Σ59 (553)[1-10] symmetric tilt grain boundary in diamond-cubic Si by GGA-PBEsol (remark: from thin grains and few k-points, so it can be tenths of an eV off; the cell has a built-in field; may depend on the cell's size) => calculated energy gap 0.52 eV
gallium(III) arsenide (F4̄3m), ordered substitutional alloy with Be occupying 1/8 of the Ga sites, electrically neutral F4̄3m cell of Ga₇BeAs₈, tensile test along [111], fully relaxed apart from the imposed strain by HSE06 on r²SCAN geometries (remark: on a coarse k-mesh that may miss the band edges) => E_LUMO − E_HOMO at the r²SCAN σ_max (0 in case of carrier doping by the impurity) 0.00 eV
carbon (Fd3̄m), under (111)[11̄0] shear, all other stress components relaxed by HSE06 on r²SCAN geometries (remark: on a coarse k-mesh that may miss the band edges) => bandgap at the r2SCAN peak stress 0.00 eV
indium(III) phosphide (F4̄3m), ordered substitutional alloy with S occupying 1/8 of the P sites, neutral In₈P₇S supercell, space group F4̄3m, (111)[112̄] shear, all other stress components relaxed by HSE06 on r²SCAN geometries (remark: on a coarse k-mesh that may miss the band edges) => E_LUMO − E_HOMO at the r²SCAN σ_max (0 in case of carrier doping by the impurity) 0.00 eV
germanium (Fd3̄m), [111] tensile test at a constant confining pressure of 4 GPa, other stresses relaxed, stress and strain measured from the hydrostatically compressed state by HSE06 on r²SCAN geometries (remark: on a coarse k-mesh that may miss the band edges) => bandgap at the r2SCAN peak stress 0.00 eV
aluminum nitride (P6₃mc), decohesion at a (101̄0) layer of magnesium atoms substituting for aluminum, wurtzite phase, Mg areal density 1.62 nm⁻², i.e. 1 per 4 in-plane primitive cells, no net charge, cleavage between atomic layers separated by 1.79 Å, mixed Al/N termination on each side by r²SCAN (remark: on a k-mesh that may miss the band edges) => calculated Eg (rigid opening δ = 0.25 Å) 0.23 eV, calculated Eg (rigid opening δ = 0.45 Å) 0.32 eV, calculated Eg (rigid opening δ = 0.65 Å) 0.33 eV, calculated Eg (rigid opening δ = 0.9 Å) 0.31 eV, calculated Eg (rigid opening δ = 1.4 Å) 0.40 eV, calculated Eg (rigid opening δ = 2.2 Å) 0.47 eV
hafnia (P2₁/c), baddeleyite structure, a < b < c, β = 100°, (011)[100] shear, all other stress components relaxed by r²SCAN (remark: on a k-mesh that may miss the band edges) => calculated band gap at 0% shear strain 4.55 eV, calculated band gap at 1.4% shear strain 4.59 eV, calculated band gap at 3.5% shear strain 4.67 eV, calculated band gap at 7% shear strain 4.78 eV, calculated band gap at 8.8% shear strain 4.72 eV, calculated band gap at 10.5% shear strain 4.66 eV